Calculated properties

1. gas-phase dissociative electron attachment e⁻ + Zn(CH2tBu)Cl → ZnCl⁻ + CH2tBu: r²SCAN-D4//ωB97X-D3(BJ) (remark: not checked against measurements) 0 K thermochemical limit for the reaction 0.86 eV
2. gaseous GaH2Cl⁺, doublet, cation of: chlorodihydridogallium: ωB97X-D3(BJ) Hirshfeld atomic charge of Ga 0.77 e, min. signed Hirshfeld charge on one H atom 0.02 e, highest net charge on an individual hydrogen atom from Hirshfeld population analysis 0.10 e, Hirshfeld atomic charge of Cl 0.11 e, Hirshfeld spin on Ga 0.16, minimum Hirshfeld atomic spin population ρ_s(H) 0.03
3. AlBr_ads + H_ads → Al_ads + HBr_ads on the (321) surface of molybdenum: RPBE//rev-vdW-DF2 (remark: this method puts whole depositions too far uphill) Δ_rE for separately adsorbed species 2.32 eV
4. vacuum-separated Hf0.5Zr0.5O2 (101) slab containing 8 cation planes and constructed from the non-centrosymmetric orthorhombic structure (space group Pca2_1), polar axis c, Hf and Zr in alternate planes, with 1 H2O taken up on each face and 1 × (H⁺ taken off on the positive face and H⁺ added on the negative face) per 37 Å² cell: LDA on r²SCAN+rVV10 geometries (remark: not checked against measurements) surface formation energy (mean of both faces, relative to the crystal and free H2O at 0 K) 0.91 J/m2, formation energy relative to monoclinic P21/c bulk and gas-phase H2O at 0 K 304.2 meV per cation, energy of the uncleaved crystal above the bulk monoclinic phase (space group P21/c) 43.3 meV per cation, energy change per cell on H2O uptake, relative to the bare film (negative if favourable) -5.271 eV